crystal  case  theory  remark  final kinetic energy of the scattered Ne atom [eV]  fraction of incident energy retained by the reflected Ne [%]  angle of reflection θ_r of Ne relative to the normal [degrees]  θ_scat of reflected Ne (measured from the incident direction) [degrees]
clean W(110) surface  one impact of a neutral 25 eV Ne atom, normally incident on a substrate at 0 K, aimed 0.1 Å off the outermost tungsten atom, along a line 0.10 Å from top-layer tungsten and 1.48 Å from tungsten 2.1 Å beneath the top  r²SCAN molecular dynamics  one trajectory, not a mean  17.33  69.3  9  171
substrate-free single-layer h-BN  one impact of a neutral 25 eV Ne atom, incident along the normal, aimed at a point 0.1 Å from the highest B atom, on a line that passes 0.10 Å from B at the top and 1.38 Å from N at the top, slab at 0 K  r²SCAN molecular dynamics  not checked against measurements; one trajectory, not a mean  1.72  6.9  4  176